Computed values

* HF* on F-precovered Ru(0001), 11.8 F nm⁻², simulation cell of 1.02 nm² in the surface plane: RPBE//rev-vdW-DF2 (remark: the same calculation in rev-vdW-DF2 missed its lab check on clean surfaces; an adsorbed state may be short-lived) adsorption energy (negative if bound) -0.17 eV
* Mo(N(CH3)2)4 coadsorbed with 7.2 C per nm² on Mo(321), simulation cell of 1.67 nm² in the surface plane: RPBE//rev-vdW-DF2 (remark: the same calculation in rev-vdW-DF2 missed its lab check on clean surfaces; the surface itself rearranges; an adsorbed state may be short-lived) adsorption energy (negative if bound) -1.46 eV